Q: What does PBEsol+D3(BJ) give for Li$_{2}$TlBiI$_{4}$Br$_{2}$ (space group P1)?
A: The average volume per atom is 33.6 Å³/atom.

Task: estimate the SOGGA result for KLiZnSe$_{2}$ (space group I$\bar{4}$m2).
Answer: lowest ω$_{opt}$(Γ) (< 0 if imaginary) 80.50 cm^-1, direction-averaged optical dielectric constant 5.365 and orientationally averaged refractive index in the long-wavelength limit 2.316

Q: What does LDA (VWN)+SOC give for MgZrAuZn (space group F$\bar{4}$3m)?
A: The electronic DOS in a window of about ±0.2 eV centered on the Fermi energy is 0.411 states/eV per atom and the average electron speed at the Fermi level is 5.595 10⁵ m/s.

Q: What does SevenNet-0 (machine-learned potential) give for Ta$_{3}$PtN (space group Pm$\bar{3}$m)?
A: The E$_{f}$ is -0.74 eV per atom.

Task: estimate the PBEsol result for FeIn (space group Cmmm).
Answer: calculated bandgap energy 0.00 eV

Q: What does HISS give for LaPtBiO$_{6}$ (space group P312)?
A: The calculated bandgap energy is 3.97 eV.

Q: What does PBEsol give for BaSrIr$_{4}$Ge$_{4}$ (space group Cmmm) (remark: without LO-TO splitting)?
A: The maximum zone-center phonon frequency (no LO-TO splitting) is 247 cm^-1.

Task: estimate the LDA result for RuNi$_{2}$Al$_{3}$ (space group P4/mmm).
Answer: electronic DOS in a window of about ±0.2 eV centered on the Fermi energy 0.371 states/eV per atom

Task: estimate the r²SCAN result for SnSi$_{6}$C (space group P$\bar{4}$2m) (+1.2% biaxial strain in the (001) plane).
Answer: E(ε) − E(0) 2.929 meV atom⁻¹ and half-trace of the in-plane stress tensor (compression negative) 1.962 GPa

Q: What does r²SCAN give for ZrGa$_{2}$Ge (space group I4/mmm)?
A: The ρ$_{ab}$ (phonon-limited, 300 K) is 33.73 micro-ohm cm, the 300 K lattice-scattering resistivity along c is 30.01 micro-ohm cm, the electron-phonon coupling strength λ is 0.909 and the 300 K electron mean free path is 3.505 nm.

Q: What does HSE06 give for HfPb2 (space group P4/nmm)?
A: The lowest ω$_{opt}$(Γ) (< 0 if imaginary) is 20.51 cm^-1.

Q: What does LDA give for Ti$_{2}$IrAl$_{2}$ (space group P$\bar{1}$)?
A: The electronic DOS in a window of about ±0.4 eV centered on the Fermi energy is 0.769 states/eV per atom.

Task: estimate the r²SCAN result for Cd$_{3}$Hg$_{2}$Se$_{5}$ (space group R3m) (+1% biaxial strain in the (10-10) plane).
Answer: lattice parameter c 53.72 angstrom, theoretical density 6.404 g/cc, mean NN distance 2.667 angstrom, shortest Hg–neighbor distance in the first coordination shell 2.681 angstrom, maximum first-shell bond length around mercury 2.686 angstrom and out-of-plane strain ε$_{⊥}$ for the (10$\bar{1}$0) orientation -1.115 %

Q: What does HSE06 give for CsKPdICl3 (space group Pm)?
A: The calculated bandgap energy is 2.41 eV.

Q: What does PBEsol give for orthorhombic Cd$_{2}$SnO$_{4}$ (+1.2% biaxial strain in the (100) plane)?
A: The lowest ω$_{opt}$(Γ) (< 0 if imaginary) is 73.41 cm^-1.

Task: estimate the r²SCAN result for wurtzite BeO (space group P63mc) (-1.5% uniaxial strain along [0001]).
Answer: unit-cell parameter a 2.701 angstrom, lattice parameter c 4.310 angstrom, theoretical density 3.051 g/cc, mean NN distance 1.636 angstrom, shortest O–neighbor distance in the first coordination shell 1.636 angstrom and maximum first-shell bond length around oxygen 1.643 angstrom
Experiment gives unstrained BeO (hexagonal, P63mc) a = 2.7, c = 4.384 Å. Experiment gives unstrained BeO (α, P63mc) a density of 3.01 g/cm³.